Computed values

When a shorted capacitor of wurtzite Al0.75Y0.25N (0001) between Hf(0001) electrodes (8 cation planes thick, ordered alloy with zigzag chains of the rarer cation, hcp Hf strained to fit the film, single domain) is calculated with TASK on r²SCAN+rVV10 geometries (remark: the same calculation in r2SCAN+rVV10 missed its lab check; the electrode is strained by up to 5.0%; an interface reacted; includes any change in the interface's bonding), the electron barrier change ΔΦ_n upon polarization switching (away from the electrode minus toward it) is -0.53 eV.
When a short-circuited Re(0001)/ZrO2(001)/Re(0001) capacitor with a polar Pca2_1 film (8 cation planes thick, hcp Re strained to fit the film, abrupt single-domain model, polarization counted from cubic fluorite) is calculated with RPBE on r²SCAN+rVV10 geometries (remark: the same calculation in r2SCAN+rVV10 missed its lab check; the electrode is strained by up to 6.0%; includes any change in the interface's bonding), the electron barrier change ΔΦ_n upon polarization switching (away from the electrode minus toward it) is -0.85 eV.
When a shorted capacitor of wurtzite Al0.67Sc0.33N (0001) between Mo(110) electrodes (8 cation planes thick, ordered alloy with zigzag chains of the rarer cation, bcc Mo strained to fit the film, abrupt single-domain model, with 1/3 N removed and 1/3 O added for each outermost cation at its top interface, at the top electrode) is calculated with TASK on r²SCAN+rVV10 geometries (remark: the same calculation in r2SCAN+rVV10 missed its lab check; includes any change in the interface's bonding), the electron barrier change ΔΦ_n upon polarization switching (away from the electrode minus toward it) is 0.22 eV.
We ran r²SCAN+rVV10 on a shorted capacitor of polar (Pca21) Hf0.5Zr0.5O2 (001) between W(110) electrodes (8 cation planes thick, ordered alloy, bcc W strained to fit the film, abrupt single-domain model, polarization counted from cubic fluorite, with 1/6 O added for each outermost cation at its top interface, at the bottom electrode) (remark: this method missed its lab check; includes any change in the interface's bonding) and found that its electron barrier change ΔΦ_n upon polarization switching (away from the electrode minus toward it) is -0.44 eV and its λ_eff is -0.033 Å.
We ran LDA on r²SCAN+rVV10 geometries on a ferroelectric Pca2_1 Hf0.5Zr0.5O2(001) film sandwiched between Ti-terminated TiN(111) electrodes under short-circuit conditions (8 cation planes thick, ordered alloy, rock-salt TiN strained to fit the film, abrupt single-domain model, polarization counted from cubic fluorite, with Sc in place of all the outermost cations and 1/2 O removed for each outermost cation at its top interface, at the bottom electrode) (remark: the same calculation in r2SCAN+rVV10 missed its lab check; a band edge may be pinned at the Fermi level; electrons in the film probably pin an interface's barrier; includes any change in the interface's bonding) and found that its electron barrier change ΔΦ_n upon polarization switching (away from the electrode minus toward it) is 0.40 eV.
We ran PBEsol with a finer k-mesh on r²SCAN+rVV10 geometries on a shorted capacitor of polar (Pca21) ZrO2 (001) on Ti-ended TiN(111) and under Mo(110) (8 cation planes thick, rock-salt TiN and bcc Mo strained to fit the film, abrupt single-domain model, polarization counted from cubic fluorite, at the top electrode) (remark: the same calculation in r2SCAN+rVV10 missed its lab check; a band edge is near the Fermi level in r2SCAN+rVV10, so carriers may spill into the film; electrons in the film probably pin an interface's barrier; includes any change in the interface's bonding) and found that its electron barrier change ΔΦ_n upon polarization switching (away from the electrode minus toward it) is -0.17 eV.
When ferroelectric orthorhombic (Pca2_1) Hf0.5Zr0.5O2(111) sandwiched between short-circuited Pt(111) electrodes (6 cation planes thick, ordered alloy, fcc Pt strained to fit the film, abrupt single-domain model, polarization counted from cubic fluorite, with 1/2 N added for each outermost cation at its top interface, at the top electrode) is calculated with TASK on r²SCAN+rVV10 geometries (remark: the same calculation in r2SCAN+rVV10 missed its lab check; an electrode reconstructed; includes any change in the interface's bonding), the electron barrier change ΔΦ_n upon polarization switching (away from the electrode minus toward it) is 0.86 eV.
We ran PBEsol on r²SCAN+rVV10 geometries on a Pca2_1 Hf0.5Zr0.5O2(001) ferroelectric capacitor with Si-terminated CoSi2(001) electrodes under short-circuit boundary conditions (8 cation planes thick, ordered alloy, fluorite-type CoSi2 strained to fit the film, abrupt single-domain model, polarization counted from cubic fluorite, with 1 O added for each outermost cation at its top interface, at the top electrode) (remark: the same calculation in r2SCAN+rVV10 missed its lab check; the electrode is strained by up to 5.1%; an electrode reconstructed; includes any change in the interface's bonding) and found that its electron barrier change ΔΦ_n upon polarization switching (away from the electrode minus toward it) is 0.23 eV.
We ran r²SCAN+rVV10 on a P4mm PbZr0.5Ti0.5O3(001) slab between two SrO-terminated SrVO3(001) electrodes held at the same potential (17 cation planes thick, ending in (Zr,Ti)O2, ordered alloy, cubic perovskite SrVO3 strained to fit the film, abrupt single-domain model) (remark: this method missed its lab check; sensitive to spin; carriers spilled into the film in r2SCAN+rVV10, so barriers and fields reflect a pinned band edge, not the interface; includes any change in the interface's bonding) and found that its electron barrier change ΔΦ_n upon polarization switching (away from the electrode minus toward it) is 1.98 eV and its λ_eff is 0.135 Å.
We ran TASK on r²SCAN+rVV10 geometries on a shorted capacitor of polar (Pca21) ZrO2 (001) between Ir(111) electrodes (8 cation planes thick, fcc Ir strained to fit the film, abrupt single-domain model, polarization counted from cubic fluorite) (remark: the same calculation in r2SCAN+rVV10 missed its lab check; the electrode is strained by up to 6.2%; includes any change in the interface's bonding) and found that its electron barrier change ΔΦ_n upon polarization switching (away from the electrode minus toward it) is 0.04 eV.
When a short-circuited W(110)/ZrO2(001)/W(110) capacitor with a polar Pca2_1 film (8 cation planes thick, bcc W strained to fit the film, abrupt single-domain model, polarization counted from cubic fluorite, with 1/2 F added for each outermost cation at its top interface, at the bottom electrode) is calculated with LDA on r²SCAN+rVV10 geometries (remark: the same calculation in r2SCAN+rVV10 missed its lab check; includes any change in the interface's bonding), the electron barrier change ΔΦ_n upon polarization switching (away from the electrode minus toward it) is -0.27 eV.
We ran PBEsol on r²SCAN+rVV10 geometries on a shorted capacitor of tetragonal (P4mm) PbZr0.5Ti0.5O3 (001) between Co-ended CoAl(001) electrodes (17 cation planes thick, ending in PbO, ordered alloy, CsCl-type CoAl strained to fit the film, abrupt single-domain model) (remark: the same calculation in r2SCAN+rVV10 missed its lab check; sensitive to spin; includes any change in the interface's bonding) and found that its electron barrier change ΔΦ_n upon polarization switching (away from the electrode minus toward it) is 0.75 eV.